First-principles data

We ran BEEF-vdW against the same mixture on CaSiB (P-6m2) (compare: mixture) and found that its formation energy from competing phases (BEEF-vdW) is 98 meV/atom. We ran r²SCAN+rVV10 on β-lithium sulphate and found that its mass density is 2.29 g cm⁻³, its energy relative to the most stable decomposition products is -135 meV/atom and its cohesive energy per atom is 4.60 eV atom⁻¹. In experiments on it, the density is 2221 kg/m³ (monoclinic, 298 K). When CaCl2 (Pa-3) is calculated with r²SCAN, the calculated smallest direct band-gap energy Eg,dir is 6.17 eV. Experimentally, CaCl2 (Pnnm) has a band gap of 10.5 eV (single crystal, XPS and quantum yield). We ran r²SCAN+rVV10 on CaIn2Se4 (R-3m) and found that its atomic volume is 25.7 Å^3/atom. We ran r²SCAN+D4 on molybdenum dibromide dioxide (MoO2Br2) (Cc) and found that its E_form is -1.43 eV atom⁻¹. Experimentally, MoO2Br2 (phase not stated) has a formation enthalpy of -150.4 kcal/mol (298 K). When BaPdSn (P213) is calculated with GGA-PBE, the net magnetization is 0.00 μB/atom. When LaMoN3 (R3c) (temperature: 300, grain: 50) is calculated with Boltzmann equation in r²SCAN, the average lattice thermal conductivity at room temperature from the Boltzmann transport equation with r2SCAN is 5.22 W m-1 K-1 and the κL (r2SCAN, T = 300 K, grain size 50 nm) is 3.5 W m-1 K-1. We ran r²SCAN+rVV10 on K2CaH2F2 (I4/mmm) and found that its E_form is -1.99 eV atom⁻¹. When MgPd6BBi (P4/nmm) is calculated with PBEsol, Reuss's bound at 300 K, the Reuss lower bound on the bulk modulus at room temperature from GGA-PBEsol is 144.7 GPa. We ran r²SCAN+rVV10 on KBaP (P63/mmc) and found that its wavenumber of the lowest optical phonon at the Γ point is 69 cm⁻¹, its highest phonon frequency at Γ with the non-analytical term correction is 252 cm⁻¹ and its average frequency of the IR-active modes is 103 cm⁻¹. We ran r²SCAN+rVV10 on Ca2GaGeN2 (P4mm) and found that its width of the hyperbolic energy window is 1.64 eV, its C*ab is 23, its CIELAB L* is 75, its CIE a* is 2, its b* (yellowness/blueness) is 23 and its minimum plasma frequency over polarization directions is 1.78 eV. When Ca2Pd (Fm-3m) is calculated with isotropic Eliashberg theory in PBEsol, the isotropic Eliashberg Tc is 0.0 K. When Dy2Ga2As (P6_3/mmc) is calculated with r²SCAN, the mass density is 8.11 g cm⁻³, the energy relative to the most stable decomposition products is 26 meV/atom and the DOS(EF) is 0.29 per eV per atom. When La3ThAs4 (Pm-3m) is calculated with phonons alone in r²SCAN, at 300 K, the electron λ_mfp (300 K, r2SCAN) is 11.8 nm. When TiVGe (I4/mmm) is calculated with r²SCAN, the mass density is 6.34 g cm⁻³, the cohesive energy per atom is 5.04 eV atom⁻¹ and the DOS(EF) is 0.52 per eV per atom. When K3LiCa4(BO3)4 (R3) is calculated with r²SCAN, the total (electronic + ionic) dielectric constant is 6.9.